Computed values

crystal & symmetry & system & theory & result \\
\hline
rhombohedral Zn$_4$MnSe$_5$ & R3m & - & r2SCAN & zinc phonon band centre 145 1/cm; manganese phonon band centre 167 1/cm; selenium phonon band centre 157 1/cm \\
orthorhombic Ag$_2$SnTeS$_2$ & Cmc2$_1$ & - & r2SCAN and r2SCAN+rVV10 & ε(0) 11.9 \\
orthorhombic CaThBr$_6$ & Pmma & free holes & HSE06+SOC & (S²σ/τ)_max at T = 300 K 4.2 ×10¹⁰ W/(m K² s); (S²σ/τ)_max at T = 600 K 7.9 ×10¹⁰ W/(m K² s); (S²σ/τ)_max at T = 900 K 11 ×10¹⁰ W/(m K² s) \\
cubic ZnTa$_2$N$_4$ & Fd$\bar{3}$m & - & HSE06 & high-frequency dielectric constant ε$_∞$ 9.15; refraction index 3.02; optical anisotropy Δn 0.000; reflectance in the transparent region below the gap 0.253; electronic polarizability α$_e$ 14.5 Å³ per formula unit \\